Calculated properties

| formula | space group | method | remark | hole mass (harmonic mean over directions) [m_e] |
|---|---|---|---|---|
| PdCa4S6 | R-3c | LDA | doubtful | 0.639 |